Task: estimate the r2SCAN+rVV10 result for a random substitutional alloy of Zr(Se1−xOx)2 (x = 0.076) (space group P-3m1).
Answer: energy of formation -1.70 eV per atom

Task: estimate the DFT (r2SCAN) result for a random substitutional alloy of ZrxCr1−xO2 (x = 0.938) (space group P2_1/c).
Answer: energy of formation -3.62 eV per atom

Q: What does DFT (r2SCAN) give for Pt5CdAs (space group P4/mmm)?
A: The energy of formation is -0.30 eV per atom.

Task: estimate the r2SCAN+rVV10 result for orthorhombic MgPtSe2 (space group Immm).
Answer: energy of formation -0.76 eV per atom

Task: estimate the DFT (r2SCAN) result for BaSn(PO4)2 (space group C2/m).
Answer: energy of formation -2.59 eV per atom

Task: estimate the r2SCAN+rVV10 result for Ge2As2Te5 (space group P-3m1).
Answer: energy of formation -0.01 eV per atom

Q: What does DFT (r2SCAN) give for a random substitutional alloy of LuInSi2O7 (space group C2/m)?
A: The energy of formation is -2.99 eV per atom.

Q: What does r2SCAN+rVV10 give for orthorhombic antimony(III) oxyfluoride (SbOF) (space group Pnma)?
A: The energy of formation is -1.89 eV per atom.

Task: estimate the DFT (r2SCAN) result for a random substitutional alloy of Sc2Ge1.8Si0.2O7 (space group C2/m).
Answer: energy of formation -2.83 eV per atom

Task: estimate the DFT (r2SCAN) result for orthorhombic ScTi4N5 (space group Immm).
Answer: energy of formation -1.98 eV per atom

Task: estimate the DFT (r2SCAN) result for monoclinic Sr3B2S6 (space group C2/c).
Answer: energy of formation -1.61 eV per atom

Q: What does DFT (r2SCAN) give for ScCrO4 (space group I41/amd)?
A: The energy of formation is -2.69 eV per atom.

Q: What does r2SCAN+U give for orthorhombic WO(PO4) (space group Pna2_1)?
A: The energy of formation is -2.32 eV per atom.

Task: estimate the DFT (r2SCAN) result for orthorhombic CrSnO4 (space group Cmmm).
Answer: energy of formation -1.94 eV per atom

Q: What does DFT (r2SCAN) give for Chevrel-phase SmMo6S8?
A: The energy of formation is -1.08 eV per atom.

Q: What does r2SCAN+U give for a random substitutional alloy of YVxCr1−xO3 (x = 0.5) (space group Pnma)?
A: The energy of formation is -3.25 eV per atom.

Task: estimate the DFT (r2SCAN) result for monoclinic Sr2SiS4 (space group P2_1/m).
Answer: energy of formation -1.82 eV per atom

Task: estimate the r2SCAN+U result for a random substitutional alloy of MoxSn1−xO2 (x = 0.75) (space group P4_2/mnm).
Answer: energy of formation -2.02 eV per atom

Task: estimate the r2SCAN+rVV10 result for rhombohedral silver bismuth telluride (AgBiTe2) (space group R-3m).
Answer: energy of formation -0.18 eV per atom

Task: estimate the r2SCAN+rVV10 result for a random substitutional alloy of SnxLa1−xTe (x = 0.233) (space group Fm-3m) (remark: The cell didn't keep the structure that is given, since its atoms moved up to 1.5 Å from their sites, so its values are those of a distorted form).
Answer: energy of formation -1.48 eV per atom

Task: estimate the r2SCAN+rVV10 result for 1T-NbSe2 (space group P-3m1).
Answer: energy of formation -0.96 eV per atom

Task: estimate the r2SCAN+rVV10 result for a random substitutional alloy of PbTe1−xSx (x = 0.514) (space group Fm-3m).
Answer: energy of formation -0.55 eV per atom

Q: What does r2SCAN+rVV10 give for monoclinic CrNbTe4 (space group P2/m)?
A: The energy of formation is -0.42 eV per atom.

Task: estimate the DFT (r2SCAN) result for monoclinic Au3SnP7 (space group P2_1/m).
Answer: energy of formation -0.14 eV per atom

Q: What does DFT (r2SCAN) give for tetragonal Cu2InO4 (space group I4_1/a)?
A: The energy of formation is -1.10 eV per atom.

Q: What does DFT (r2SCAN) give for Sr2YNbO6 (space group P21/c)?
A: The energy of formation is -3.39 eV per atom.

Task: estimate the DFT (r2SCAN) result for orthorhombic bismuth manganite (BiMnO3) (space group Pnma).
Answer: energy of formation -1.66 eV per atom

Task: estimate the DFT (r2SCAN) result for a random substitutional alloy of TixIr1−xO2 (x = 0.625) (space group Pbca).
Answer: energy of formation -2.32 eV per atom

Task: estimate the DFT (r2SCAN) result for MnNb3Se6 (space group P6322).
Answer: energy of formation -1.05 eV per atom

When LaAlO3 (R-3c) is measured, the formation enthalpy is -1801.6 kJ/mol (perovskite, 298 K).
Q: What does DFT (r2SCAN) give for rhombohedral LaAlO3 (space group R-3c)?
A: The energy of formation is -3.62 eV per atom.

Q: What does DFT (r2SCAN) give for Sr2ZnMoO6 (space group I4/m)?
A: The energy of formation is -2.59 eV per atom.

Task: estimate the DFT (r2SCAN) result for a random substitutional alloy of HfxV1−xN (x = 0.25) (space group Fm-3m).
Answer: energy of formation -1.40 eV per atom